- clean (110) surface of NiAl, surface Ni atom (bonded to H, 6 Al and 4 Ni; 0.2 Å below the adsorbate-free surface's top heavy atom) beside reacted B2H6 (split into B2H5 (on Al and Ni) and H (on Ni)), adsorption density 1.08 nm⁻²: r²SCAN on r²SCAN+rVV10 geometries (remark: other products may be lower) Bader effective charge of nickel in the ground state -1.44 e, q$_{Bader}$(Ni) with the core hole (hole charge included) -0.68 e
- bare NiSi(010), in the setting Pnma, whose b is the shortest axis, surface Ni atom (bonded to 4 Si, and to Br of the adsorbate; 0.2 Å above the adsorbate-free surface's top heavy atom) beside reacted SiBr4 (split into Br3Si (on Ni and Si) and Br (on Si)), coverage 0.89 per nm²: r²SCAN on r²SCAN+rVV10 geometries (remark: the thin slab distorts; the surface is metastable, as it has a lower form; other products may be lower) Bader effective charge of nickel in the ground state -0.40 e, q$_{Bader}$(Ni) with the core hole (hole charge included) -0.02 e